First-principles data

Ga₃P₂N (space group Cmc2₁), under uniaxial strain of +0.8% in the [001] direction; MACE-MPA-0 (machine-learned potential); average volume per atom: 17.4 Å^3/atom
TiTaSi₄ (space group C2/m), (001) biaxial strain, ε = -0.5%; MACE-MPA-0 (machine-learned potential); average volume per atom: 14.4 Å^3/atom
Ni7Pd (space group Fm-3m); AM05; density of states within about 0.2 eV of the Fermi energy: 1.656 states/eV per atom; spin polarization around the Fermi energy: -79.90 %; largest atomic spin magnetic moment: 0.708 Bohr magnetons
wurtzite CdS (space group P63mc); r2SCAN+D3(BJ)-ATM; softest optical mode frequency at q = 0 (negative if unstable): 41.05 cm-1; mean high-frequency relative permittivity: 5.394; mean long-wavelength refractive index: 2.323 [measured: electronic permittivity = 5.4 (wurtzite), refractive index = 2.529 (wurtzite)]